Crystal	Space group	Functional	Result
SrNiF5	P21/c	r2SCAN+U	m_h at 2° to [001] 0.93 m_0; hole effective mass at 2° from the normal to the bc plane 31 m_0
FeSc7Br12	R-3, No. 148	r2SCAN+rVV10	ab-plane hole mass 4.3 m_0; m_h* (∥ c) 2.1 m_0